Computed values

migration of H along a Σ3 [1-10](112) symmetric tilt grain boundary in fcc-Ir | RPBE (remark: the same calculation in r2SCAN missed its lab check) | sum of migration energy along [1-10] and any defect formation energy 0.10 eV | sum of migration energy along [11-1] and any defect formation energy 0.73 eV | minimum activation energy over directions, referenced to bulk diffusion -0.21 eV | ΔQ + E_seg for the direction of lowest activation energy, with ΔQ = Qgb − Q_bulk -0.82 eV
transgranular (lattice) diffusion of Li in fcc Rh | r²SCAN (remark: this method missed its lab check) | Q (formation + migration) 3.46 eV
Sc diffusion along the (10-12)[1-210] symmetric tilt grain boundary in hcp Ru | RPBE (remark: the same calculation in r2SCAN missed its lab check) | sum of migration energy along [1-210] and any defect formation energy 3.38 eV | sum of migration energy along [10-1-1] and any defect formation energy 4.17 eV | minimum activation energy over directions, referenced to bulk diffusion -1.08 eV | ΔQ + E_seg for the direction of lowest activation energy, with ΔQ = Qgb − Q_bulk -1.90 eV
migration of H along a Σ3 [1-10](111) symmetric tilt grain boundary in fcc-Al | r²SCAN (remark: this method missed its lab check) | sum of migration energy along [1-10] and any defect formation energy 0.23 eV | sum of migration energy along [11-2] and any defect formation energy 0.23 eV | minimum activation energy over directions, referenced to bulk diffusion 0.02 eV | ΔQ + E_seg for the direction of lowest activation energy, with ΔQ = Qgb − Q_bulk -0.02 eV
Ir self-diffusion along the coincidence interface of Ir(111) with bcc Ta(110), matched at 6:5 surface cells, rotated by 19.5°, Ta strained by 0.8% and -1.3% | PBEsol (remark: the same calculation in r2SCAN missed its lab check; an idealized interface; metastable, as the host can rebuild around the defect) | sum of migration energy along [-101] and any defect formation energy 3.19 eV | sum of migration energy along [1-21] and any defect formation energy 3.23 eV
Ru diffusion along the Rh(111)/Al-terminated α-Al2O3(0001) coincidence interface, 3:1 surface unit cells, twist angle 30°, in-plane strain in Al2O3 of -2.2% and -2.2% | r²SCAN (remark: this method missed its lab check; an idealized interface; not relaxed in its magnetic state; the cell's two interfaces act on each other across the thin layer) | sum of migration energy along [-101] and any defect formation energy 3.14 eV | sum of migration energy along [1-21] and any defect formation energy 3.14 eV | minimum activation energy over directions, referenced to bulk diffusion -0.78 eV | ΔQ + E_seg for the direction of lowest activation energy, with ΔQ = Qgb − Q_bulk -0.88 eV
S transport along the coincidence interface of Ir(111) with SiO2(0001) (α-quartz, O-terminated), 13:4 surface unit cells, twist angle 13.9°, in-plane strain in SiO2 of -0.4% and -0.4% | r²SCAN (remark: this method missed its lab check; an idealized interface) | sum of migration energy along [-101] and any defect formation energy 1.60 eV | sum of migration energy along [1-21] and any defect formation energy 1.60 eV | minimum activation energy over directions, referenced to bulk diffusion -1.11 eV | ΔQ + E_seg for the direction of lowest activation energy, with ΔQ = Qgb − Q_bulk -4.15 eV
migration of C atoms through the bulk copper lattice | rev-vdW-DF2 (remark: the same calculation in r2SCAN missed its lab check) | Q (formation + migration) 1.08 eV